Relaxed structures from a DFT study of interstitial O near the interface of amorphous HfO2 on amorphous InGaZn4O7

They can include metastable forms and reference structures, such as a clean host or a free molecule. Learned potentials proposed many of the starting structures, and made any amorphous part.

A periodic cell (Ga11Hf40In11O158Zn44, charge -2), relaxed in r2SCAN:
264
Lattice="11 0 0 0 11 0 0 0 26.5684" pbc="T T T"
O 4.397 8.659 0.203
In 2.178 2.666 0.531
O 10.989 7.103 0.549
O 2.929 6.514 0.553
O 9.857 9.461 0.991
Zn 0.212 10.915 1.028
Zn 7.342 7.029 1.138
O 6.749 8.868 1.066
O 1.343 4.405 1.306
O 6.1 5.537 1.34
Zn 2.767 8.364 1.346
Zn 5.934 1.734 1.465
O 1.858 10 1.494
In 8.07 10.395 1.583
O 5.225 10.898 1.664
Zn 4.338 6.083 1.906
Zn 3.355 0.006 2.163
O 7.793 1.343 2.224
O 10.742 1.382 2.188
Zn 10.227 7.855 2.201
O 2.689 1.849 2.407
O 5.392 3.193 2.505
Zn 5.526 9.071 2.595
O 8.85 4.048 2.707
Zn 6.892 4.349 2.675
Ga 9.246 2.274 2.816
O 8.464 7.188 2.79
O 4.15 7.799 2.899
Zn 1.446 5.095 3.06
Zn 1.024 1.814 3.547
O 3.424 5.379 3.567
O 7.074 9.912 3.638
In 3.747 3.2 3.712
O 0.141 6.435 3.664
O 10.245 9.118 3.976
In 9.031 5.65 4.12
O 3.966 10.6 4.064
Zn 5.795 0.21 4.347
O 1.688 3.48 4.368
Zn 8.238 8.658 4.487
O 9.8 1.853 4.602
O 7.048 4.87 4.611
Ga 3.58 7.006 4.592
O 2.163 8.334 4.617
Zn 10.133 10.938 4.686
Ga 0.393 7.894 4.788
O 5.043 2.066 5.013
O 1.251 0.303 5.056
Ga 2.7 10.02 5.178
Zn 6.378 3.351 5.498
O 8.256 7.158 5.692
O 5.017 7.36 5.707
Zn 1.039 4.663 5.835
O 10.034 4.944 5.872
Zn 9.545 3.055 6.125
Zn 6.505 6.136 6.083
O 8.904 10.376 6.129
O 2.378 6.06 6.235
O 6.002 10.836 6.379
Ga 1.171 1.351 6.597
O 0.09 7.893 6.602
Zn 4.666 1.286 6.74
Zn 5.352 8.972 6.724
O 7.739 2.418 6.786
Ga 7.688 0.485 6.937
O 0.477 3.001 6.913
O 5.352 4.503 6.89
O 3.277 9.472 6.895
In 9.459 6.552 7.337
O 2.843 1.121 7.37
Zn 10.205 9.551 7.369
Zn 3.699 5.29 7.465
Zn 1.996 7.662 7.536
O 0.118 0.294 7.699
O 7.637 5.501 7.998
O 6.339 8.333 8.336
In 6.583 3.634 8.426
O 5.219 2.003 8.489
Ga 2.657 10.461 8.46
Zn 0.656 3.881 8.699
O 10.693 5.56 8.735
O 7.694 0.257 8.755
O 3.489 6.896 8.829
O 9.398 8.385 8.762
O 1.451 9.089 8.838
O 2.617 4.146 8.879
Zn 3.323 2.354 9.195
Ga 0.244 0.927 9.432
Zn 4.636 8.354 9.45
Zn 5.751 0.537 9.616
In 6.741 6.454 9.613
O 4.195 10.249 9.587
O 2.051 0.785 9.822
O 10.68 2.6 9.801
In 7.702 9.335 9.807
O 5.354 4.887 10.038
In 10.948 8.947 10.32
O 7.37 3.102 10.415
In 3.302 5.514 10.442
O 10.11 10.894 10.399
Zn 8.274 1.335 10.454
Ga 10.287 5.907 10.466
O 8.438 6.113 10.885
O 6.062 7.998 10.854
O 4.086 2.103 11.032
O 0.537 7.108 11.075
O 6.901 10.985 11.102
Zn 5.583 3.353 11.382
O 8.95 8.868 11.503
In 3.342 10.987 11.53
Zn 8.418 4.255 11.642
O 10.419 4.537 11.713
Zn 10.755 2.61 11.769
O 1.596 9.789 11.901
O 2.295 4.603 12.058
O 3.727 6.911 12.063
Zn 2.07 7.951 12.174
O 9.078 1.586 12.33
Zn 9.418 10.618 12.278
Zn 2.738 2.668 12.369
Zn 8.337 7.381 12.559
Ga 5.179 7.951 12.598
O 4.74 9.747 12.569
O 1.031 1.796 12.925
Zn 6.397 10.795 12.968
Zn 0.545 5.449 13.07
O 5.148 4.028 13.176
O 6.584 7.029 13.409
O 3.734 0.931 13.455
O 8.171 4.085 13.554
Zn 3.462 5.107 13.624
Zn 1.059 10.839 13.679
O 6.54 1.631 13.798
O 1.417 7.092 13.768
Ga 8.283 2.261 13.934
O 9.582 6.623 13.873
O 10.233 9.936 13.889
Zn 6.487 5.095 13.991
O 2.945 3.197 14.344
O 7.236 9.604 14.274
Zn 10.761 8.082 14.379
O 10.924 4.226 14.585
Zn 4.088 10.257 14.588
Hf 4.801 2.26 14.685
O 4.562 8.201 14.682
O 2.205 9.682 14.839
Hf 1.132 2.662 14.964
O 9.367 1.514 15.219
Hf 9.272 5.189 15.328
O 3.139 5.741 15.448
Hf 2.616 7.691 15.415
Hf 8.808 10.319 15.418
O 1.025 0.814 15.55
Hf 6.57 7.868 15.528
O 7.29 5.897 15.602
O 4.754 0.695 16.01
O 5.094 3.753 16.079
O 8.511 8.341 16.127
O 8.139 3.7 16.206
O 0.691 7.876 16.161
O 7.529 0.47 16.511
O 1.84 3.314 16.741
O 10.325 9.949 16.651
Hf 1.373 10.257 16.86
O 5.443 6.627 16.999
O 5.921 9.15 16.989
O 9.807 5.988 17.064
O 2.977 8.795 17.131
Hf 3.406 4.633 17.171
Hf 8.699 2.054 17.332
Hf 6.648 4.78 17.423
Hf 10.183 7.976 17.528
Hf 5.845 0.14 17.647
O 1.992 0.711 18.027
O 10.228 3.474 17.987
Hf 4.538 7.974 18.168
O 10.206 0.998 18.274
O 3.002 6.287 18.328
Hf 0.936 2.31 18.473
O 7.339 3.063 18.464
O 4.95 4.386 18.527
O 0.538 9.28 18.634
O 7.755 5.933 18.772
O 7.595 0.558 18.948
O 8.823 8.732 18.925
O 4.74 9.939 18.925
O 5.051 1.559 19.118
O 2.435 3.819 19.065
Hf 9.659 5.112 19.158
O 0.158 6.721 19.191
Hf 9.342 10.692 19.64
O 5.656 7.468 19.825
Hf 4.21 3.283 20.098
Hf 1.832 5.663 20.066
Hf 7.721 7.679 20.282
O 0.746 1.865 20.418
O 0.195 4.445 20.395
Hf 4.395 0.062 20.517
Hf 7.311 2.151 20.464
O 8.769 3.754 20.517
Hf 1.143 8.922 20.458
O 2.688 7.559 20.722
O 2.44 10.412 20.654
O 9.09 1.273 20.909
O 9.066 6.439 21.018
O 5.912 3.558 21.099
O 10.862 10.406 21.053
O 3.421 1.747 21.213
O 8.337 9.569 21.24
O 6.244 0.538 21.291
O 3.373 4.864 21.286
Hf 10.303 2.876 21.497
Hf 4.694 7.424 21.677
O 4.791 9.485 21.759
Hf 1.654 0.855 21.981
O 0.01 8.067 22.097
O 6.759 7.965 22.162
O 1.214 5.879 22.36
Hf 6.631 10.056 22.611
O 1.366 2.998 22.662
O 5.625 5.941 22.685
O 7.55 2.489 22.8
Hf 9.991 6.165 22.794
Hf 9.983 9.947 22.909
O 10.818 1.127 23.076
Hf 6.362 4.086 23.072
O 1.505 9.872 23.051
O 10.172 4.078 23.158
Hf 2.586 4.434 23.22
O 3.623 7.671 23.349
Hf 1.603 7.731 23.455
O 8.3 10.867 23.501
O 4.421 3.452 23.587
O 8.102 5.464 23.572
O 8.959 8.095 23.717
O 2.672 1.03 23.797
O 5.732 0.459 23.948
Hf 7.026 7.136 24.149
O 5.966 8.864 24.52
Hf 0.063 2.704 24.554
O 0.011 6.851 24.565
O 2.435 5.977 24.662
Hf 7.597 1.357 24.753
Hf 4.356 1.717 24.814
O 10.718 9.815 24.859
Hf 1.851 10.576 25.011
O 6.838 3.584 25.097
O 1.765 3.671 25.145
Zn 8.66 4.285 25.209
O 9.282 2.187 25.302
O 5.553 6.163 25.295
O 2.137 8.579 25.279
Hf 3.932 7.327 25.41
Hf 9.857 8.191 25.746
O 10.441 4.426 25.783
O 3.682 0.046 25.853
O 8.175 7.086 25.938
O 7.722 10.67 26.046
O 0.953 1.177 26.064
O 5.981 1.378 26.141
Hf 1.028 5.589 26.216
Hf 5.678 10.163 26.182
Zn 5.519 4.423 26.328
O 4.085 3.065 26.367

A periodic cell (Ga11Hf40In11O158Zn44), relaxed in r2SCAN:
264
Lattice="11 0 0 0 11 0 0 0 26.5684" pbc="T T T"
O 4.294 8.639 0.211
O 10.903 7.075 0.504
O 3.054 6.319 0.631
Zn 10.815 0.023 0.801
In 1.473 2.554 0.829
O 9.635 9.539 0.837
O 6.713 8.945 0.928
Zn 7.412 7.116 1.146
O 1.659 10.249 1.219
O 6.25 5.54 1.308
Zn 5.867 1.835 1.432
O 1.254 4.492 1.492
O 5.172 10.997 1.533
Zn 2.975 8.092 1.593
In 7.897 10.508 1.61
O 10.801 1.656 1.964
Zn 4.492 5.846 2.027
Zn 3.315 0.073 2.077
O 1.421 9.035 2.067
Zn 10.387 8.088 2.161
O 7.753 1.467 2.316
O 2.595 1.845 2.459
Zn 5.517 9.099 2.538
O 5.329 3.314 2.554
O 8.896 4.15 2.67
Zn 6.929 4.353 2.713
O 8.558 7.33 2.746
Ga 9.261 2.386 2.771
O 4.354 7.66 2.966
Zn 1.468 5.155 3.244
O 7.034 9.942 3.589
Zn 0.945 1.819 3.68
O 3.441 5.363 3.658
O 0.162 6.514 3.68
In 3.703 3.172 3.768
O 3.967 10.526 3.917
O 10.262 9.188 3.997
In 9.077 5.751 4.086
Zn 5.761 0.217 4.369
Zn 8.257 8.676 4.404
O 9.95 1.879 4.493
O 1.69 3.483 4.451
O 7.111 4.88 4.626
Ga 3.637 6.968 4.688
O 2.242 8.3 4.684
Ga 0.435 7.959 4.793
Zn 10.143 10.955 4.752
O 5.032 2.034 5.014
O 1.3 0.309 5.079
Ga 2.756 10.02 5.15
Zn 6.363 3.36 5.468
O 8.288 7.201 5.655
O 10.049 4.965 5.845
O 5.052 7.34 5.803
Zn 1.041 4.677 5.921
Zn 9.556 3.079 6.089
Zn 6.561 6.135 6.106
O 8.909 10.421 6.141
O 2.395 6.053 6.289
O 6.017 10.846 6.367
Ga 1.202 1.364 6.629
O 0.107 7.922 6.601
O 7.769 2.429 6.726
Zn 4.687 1.295 6.775
Zn 5.38 8.986 6.762
Ga 7.686 0.515 6.945
O 0.443 2.991 6.93
O 5.352 4.467 6.872
O 3.351 9.572 6.874
In 9.472 6.575 7.317
O 2.864 1.184 7.412
Zn 10.208 9.565 7.372
Zn 3.735 5.285 7.503
Zn 1.98 7.629 7.574
O 0.154 0.283 7.704
O 7.624 5.538 7.96
In 6.596 3.652 8.415
O 6.365 8.359 8.364
O 5.25 2.014 8.505
Ga 2.677 10.477 8.458
Zn 0.648 3.886 8.719
O 10.689 5.57 8.726
O 7.703 0.285 8.758
O 3.506 6.902 8.846
O 9.417 8.392 8.756
O 1.499 9.083 8.839
O 2.608 4.154 8.894
Zn 3.329 2.366 9.204
Ga 0.248 0.931 9.437
Zn 4.639 8.369 9.46
Zn 5.754 0.549 9.641
In 6.738 6.471 9.605
O 4.206 10.262 9.596
O 2.05 0.779 9.835
O 10.676 2.599 9.809
In 7.726 9.354 9.804
O 5.349 4.9 10.017
In 10.973 8.949 10.309
Zn 8.276 1.366 10.429
O 7.376 3.132 10.404
O 10.113 10.88 10.378
In 3.292 5.519 10.453
Ga 10.286 5.925 10.46
O 8.435 6.13 10.872
O 6.051 7.999 10.866
O 4.083 2.106 11.035
O 0.557 7.109 11.062
O 6.919 10.989 11.106
Zn 5.579 3.367 11.357
O 8.952 8.868 11.502
In 3.326 10.989 11.525
Zn 8.418 4.281 11.637
O 10.418 4.559 11.717
Zn 10.77 2.636 11.769
O 1.582 9.795 11.918
O 2.283 4.598 12.073
O 3.713 6.893 12.1
Zn 2.069 7.959 12.179
Zn 9.419 10.632 12.243
O 9.086 1.606 12.292
Zn 2.745 2.672 12.389
Zn 8.3 7.394 12.548
Ga 5.167 7.953 12.583
O 4.709 9.745 12.584
Zn 6.377 10.784 12.949
O 1.018 1.825 12.963
Zn 0.56 5.456 13.068
O 5.14 4.02 13.157
O 6.55 7.029 13.42
O 3.707 0.945 13.451
O 8.175 4.11 13.557
Zn 3.48 5.128 13.607
Zn 1.044 10.87 13.688
O 6.538 1.622 13.781
O 1.386 7.123 13.778
Ga 8.27 2.279 13.863
O 9.551 6.666 13.876
O 10.208 9.977 13.876
Zn 6.476 5.089 13.977
Zn 10.743 8.127 14.334
O 7.161 9.589 14.284
O 2.946 3.213 14.387
O 10.926 4.272 14.628
Zn 4.074 10.268 14.598
Hf 4.8 2.241 14.672
O 4.517 8.212 14.717
O 2.18 9.726 14.875
Hf 1.132 2.697 14.979
O 9.316 1.528 15.179
Hf 9.276 5.262 15.339
O 3.104 5.76 15.428
Hf 2.578 7.719 15.422
Hf 8.742 10.327 15.371
Hf 6.505 7.846 15.533
O 0.983 0.86 15.597
O 7.259 5.895 15.61
O 4.759 0.691 16.012
O 5.095 3.77 16.027
O 8.467 8.346 16.114
O 8.193 3.757 16.221
O 0.644 7.943 16.16
O 7.53 0.464 16.54
O 10.249 10 16.621
O 1.827 3.317 16.805
Hf 1.309 10.28 16.865
O 5.369 6.571 17.012
O 5.87 9.105 17.013
Hf 3.381 4.638 17.112
O 9.813 6.027 17.118
Hf 8.726 2.068 17.219
O 2.9 8.78 17.186
Hf 6.594 4.712 17.37
Hf 10.097 8.033 17.469
Hf 5.838 0.072 17.664
O 1.94 0.699 18.085
O 10.239 3.515 18.063
Hf 4.462 7.924 18.194
O 10.148 1.031 18.293
O 7.233 2.854 18.323
O 2.963 6.229 18.307
Hf 0.899 2.306 18.514
O 4.876 4.265 18.493
O 0.326 9.394 18.65
O 7.673 5.796 18.724
O 8.743 8.666 18.918
O 7.482 0.28 19.009
O 4.712 9.884 18.965
O 5.08 1.492 19.207
O 2.301 3.801 19.22
Hf 9.549 5.11 19.178
O 0.266 6.84 19.311
Hf 9.352 10.605 19.568
O 5.635 7.432 19.834
Hf 4.174 3.231 20.085
Hf 1.828 5.673 20.078
Hf 7.191 1.983 20.311
Hf 7.652 7.716 20.316
O 8.626 3.637 20.379
Hf 1.054 8.772 20.38
O 0.618 1.995 20.516
O 2.746 7.574 20.599
O 2.377 10.31 20.581
Hf 4.335 10.972 20.554
O 10.927 4.668 20.731
O 8.969 1.123 20.844
O 8.957 6.406 20.934
O 5.883 3.412 21.105
O 10.864 10.347 21.062
O 3.316 1.671 21.181
O 3.569 5.01 21.184
O 8.342 9.518 21.289
O 6.144 0.514 21.435
Hf 9.998 2.744 21.558
Hf 4.671 7.379 21.665
Hf 1.568 0.719 21.85
O 4.679 9.448 21.894
O 10.94 7.988 22.06
O 6.681 8.004 22.181
O 1.395 5.942 22.29
Hf 10.205 5.901 22.461
O 5.733 5.883 22.634
O 7.837 2.527 22.674
Hf 6.54 10.054 22.746
O 10.823 1.168 22.948
O 1.737 3.264 22.939
Hf 9.861 9.873 22.854
Hf 6.532 4.067 22.964
O 1.603 9.723 23.037
Hf 2.955 4.695 23.135
O 10.286 3.942 23.198
O 8.26 5.49 23.441
O 3.564 7.294 23.359
Hf 1.529 7.696 23.468
O 4.616 3.483 23.623
O 8.251 10.891 23.562
O 2.361 0.99 23.791
O 8.802 8.282 23.784
Hf 7.08 7.074 24.095
O 5.687 0.571 24.236
O 10.922 6.729 24.438
Hf 0.527 2.507 24.461
O 5.963 8.861 24.542
Hf 7.738 1.512 24.66
Hf 4.04 1.894 24.847
O 2.418 5.731 24.82
O 10.738 9.71 24.772
Zn 9.118 4.155 24.896
O 7.166 3.581 24.966
Hf 1.806 10.426 25.024
O 9.519 2.102 25.12
O 5.574 6.11 25.251
O 2.12 8.405 25.296
Hf 3.906 7.181 25.482
O 2.396 2.967 25.567
Hf 9.819 8.09 25.637
O 10.97 4.125 25.729
O 3.625 0.056 25.813
O 8.155 7.008 25.904
O 0.794 0.974 25.987
Hf 5.515 10.179 26.087
O 7.25 0.375 26.315
Zn 5.913 4.412 26.265
O 5.1 2.611 26.37
Hf 1.091 5.639 26.404

A periodic cell (Ga11Hf40In11O158Zn44), relaxed in r2SCAN:
264
Lattice="11 0 0 0 11 0 0 0 26.5684" pbc="T T T"
O 4.339 8.645 0.151
O 10.975 7.1 0.547
O 2.946 6.482 0.642
In 1.602 2.467 0.8
O 6.755 8.907 0.925
O 9.772 9.458 0.887
Zn 0.194 10.779 1.042
Zn 7.409 7.092 1.123
O 1.348 4.427 1.423
O 6.199 5.578 1.37
Zn 2.835 8.353 1.476
O 1.832 9.936 1.64
In 8.028 10.407 1.57
O 5.198 10.9 1.609
Zn 6.039 1.641 1.729
O 10.95 1.575 2.006
Zn 4.42 6.032 1.951
Zn 3.344 0.001 2.206
Zn 10.231 7.901 2.188
O 7.933 1.335 2.322
O 2.711 1.841 2.455
Zn 5.563 9.068 2.532
O 5.477 3.206 2.591
O 8.938 4.089 2.676
Zn 6.971 4.37 2.7
Ga 9.388 2.336 2.76
O 8.483 7.228 2.786
O 4.223 7.779 2.896
Zn 1.504 5.122 3.179
O 3.487 5.378 3.593
O 0.167 6.47 3.646
O 7.073 9.899 3.59
Zn 1.055 1.799 3.695
In 3.793 3.196 3.739
O 10.287 9.142 3.928
In 9.088 5.684 4.123
O 4.005 10.571 4.065
Zn 5.816 0.157 4.419
O 1.762 3.493 4.423
O 10.016 1.856 4.509
Zn 8.259 8.674 4.48
O 7.134 4.856 4.629
Ga 3.629 6.996 4.627
O 2.215 8.323 4.597
Zn 10.177 10.918 4.723
Ga 0.433 7.92 4.773
O 5.077 2.033 5.03
O 1.295 0.274 5.094
Ga 2.75 9.997 5.196
Zn 6.417 3.332 5.477
O 8.31 7.17 5.675
O 5.081 7.352 5.709
Zn 1.089 4.667 5.895
O 10.089 4.94 5.86
Zn 9.604 3.045 6.096
Zn 6.56 6.119 6.095
O 8.925 10.365 6.105
O 2.43 6.071 6.237
O 6.038 10.816 6.404
Ga 1.207 1.338 6.636
O 0.125 7.907 6.582
O 7.811 2.396 6.728
Zn 5.383 8.952 6.749
Zn 4.703 1.285 6.765
Ga 7.725 0.48 6.943
O 0.505 2.99 6.92
O 5.377 4.478 6.866
O 3.317 9.454 6.906
In 9.493 6.558 7.331
O 2.879 1.105 7.389
Zn 10.241 9.548 7.378
Zn 3.743 5.284 7.479
Zn 2.023 7.661 7.546
O 0.103 0.308 7.7
O 7.649 5.513 7.966
O 6.369 8.328 8.349
In 6.606 3.641 8.414
O 5.254 2.005 8.498
Ga 2.685 10.451 8.473
Zn 0.672 3.879 8.713
O 10.714 5.56 8.728
O 7.724 0.26 8.755
O 3.51 6.898 8.831
O 9.422 8.383 8.754
O 1.457 9.098 8.825
O 2.635 4.145 8.872
Zn 3.34 2.354 9.2
Ga 0.252 0.928 9.44
Zn 4.653 8.354 9.458
Zn 5.764 0.54 9.633
In 6.752 6.459 9.597
O 4.213 10.247 9.598
O 2.059 0.781 9.822
O 10.694 2.603 9.807
In 7.727 9.34 9.804
O 5.363 4.893 10.017
In 10.964 8.95 10.324
Zn 8.288 1.345 10.434
O 7.381 3.111 10.398
In 3.307 5.513 10.442
O 10.119 10.891 10.397
Ga 10.301 5.917 10.459
O 8.447 6.125 10.863
O 6.072 7.998 10.857
O 4.087 2.101 11.032
O 0.56 7.108 11.062
O 6.92 10.983 11.102
Zn 5.585 3.356 11.36
O 8.962 8.874 11.502
In 3.334 10.99 11.528
Zn 8.425 4.269 11.618
O 10.423 4.551 11.713
Zn 10.767 2.627 11.77
O 1.589 9.794 11.909
O 2.292 4.6 12.059
O 3.724 6.905 12.073
Zn 2.076 7.956 12.166
O 9.084 1.6 12.302
Zn 9.425 10.63 12.267
Zn 2.74 2.67 12.381
Zn 8.309 7.39 12.533
Ga 5.175 7.961 12.576
O 4.726 9.754 12.577
O 1.018 1.811 12.956
Zn 6.392 10.791 12.956
Zn 0.562 5.453 13.062
O 5.133 4.022 13.154
O 6.564 7.042 13.406
O 3.704 0.947 13.451
O 8.164 4.106 13.533
Zn 3.467 5.116 13.615
Zn 1.049 10.864 13.687
O 6.531 1.629 13.784
O 1.397 7.117 13.765
Ga 8.266 2.276 13.873
Zn 6.47 5.104 13.947
O 9.561 6.66 13.85
O 10.217 9.966 13.898
Zn 10.748 8.111 14.34
O 7.181 9.603 14.295
O 2.932 3.212 14.372
O 10.921 4.255 14.605
Zn 4.08 10.273 14.593
Hf 4.79 2.252 14.673
O 4.532 8.214 14.697
O 2.187 9.727 14.861
Hf 1.122 2.682 14.976
O 9.324 1.528 15.183
Hf 9.259 5.245 15.296
O 3.092 5.761 15.434
Hf 2.592 7.725 15.402
Hf 8.766 10.308 15.408
Hf 6.523 7.858 15.528
O 0.98 0.847 15.602
O 7.244 5.896 15.585
O 4.756 0.695 16.007
O 5.059 3.775 16.032
O 0.657 7.937 16.15
O 8.48 8.338 16.12
O 8.163 3.745 16.183
O 7.54 0.458 16.555
O 10.264 9.981 16.685
O 1.817 3.311 16.795
Hf 1.321 10.261 16.871
O 5.369 6.589 16.998
O 5.882 9.115 17.019
Hf 3.35 4.659 17.13
O 9.783 6.008 17.055
Hf 8.721 2.082 17.21
O 2.93 8.786 17.154
Hf 6.583 4.725 17.344
Hf 10.142 7.982 17.501
Hf 5.829 0.085 17.66
O 10.22 3.513 18.044
O 1.916 0.694 18.096
Hf 4.476 7.941 18.182
O 10.125 1.031 18.308
O 7.226 2.871 18.308
O 2.959 6.265 18.346
Hf 0.878 2.307 18.505
O 4.866 4.308 18.48
O 7.669 5.813 18.687
O 0.448 9.282 18.664
O 8.775 8.675 18.93
O 7.449 0.291 19.025
O 4.694 9.91 18.969
Hf 9.544 5.127 19.145
O 5.08 1.523 19.192
O 2.272 3.84 19.188
O 0.155 6.678 19.185
Hf 9.303 10.626 19.585
O 5.605 7.44 19.849
Hf 4.158 3.281 20.068
Hf 1.772 5.687 20.082
Hf 7.165 2.018 20.297
Hf 7.636 7.74 20.31
O 8.605 3.651 20.381
O 0.56 2.032 20.506
Hf 1.094 8.901 20.473
Hf 4.343 0.03 20.553
O 2.379 10.415 20.619
O 2.668 7.567 20.692
O 10.88 4.679 20.767
O 8.926 1.149 20.868
O 8.912 6.412 20.921
O 3.305 1.748 21.13
O 5.875 3.47 21.075
O 10.819 10.403 21.055
O 3.477 4.935 21.241
O 8.312 9.548 21.293
O 6.125 0.575 21.444
Hf 9.946 2.774 21.57
Hf 4.659 7.416 21.698
Hf 1.564 0.85 21.868
O 4.695 9.477 21.864
O 10.921 7.946 22.023
O 6.682 8.015 22.18
O 1.359 5.875 22.343
Hf 10.154 5.912 22.449
O 7.801 2.58 22.714
O 5.691 5.922 22.674
Hf 6.556 10.083 22.733
O 1.589 3.058 22.874
Hf 6.469 4.095 22.949
Hf 9.86 9.945 22.884
O 10.81 1.109 23.032
O 1.496 9.701 22.959
Hf 2.802 4.517 23.147
O 10.226 3.945 23.232
O 8.24 5.536 23.421
O 3.547 7.408 23.381
Hf 1.507 7.677 23.433
O 4.559 3.43 23.575
O 8.243 10.968 23.555
O 2.605 0.852 23.68
O 8.803 8.335 23.815
Hf 7.087 7.131 24.103
O 5.672 0.544 24.192
Hf 0.339 2.517 24.541
O 10.931 6.742 24.463
O 6.014 8.923 24.523
Hf 7.634 1.541 24.715
Hf 4.055 1.826 24.833
O 2.437 5.686 24.812
O 10.739 9.727 24.773
Zn 9.026 4.248 24.909
Hf 1.812 10.438 24.927
O 7.086 3.67 24.974
O 9.41 2.145 25.199
O 5.587 6.24 25.28
O 2.087 8.446 25.268
O 2.262 2.927 25.413
Hf 3.866 7.213 25.458
Hf 9.856 8.107 25.643
O 10.863 4.182 25.743
O 3.586 0.065 25.868
O 8.212 6.966 25.907
O 0.803 0.889 26.016
Hf 5.521 10.196 26.102
O 7.339 0.226 26.275
Zn 5.963 4.6 26.264
O 5.624 1.996 26.355
O 4.631 3.116 26.411
Hf 1.083 5.628 26.386
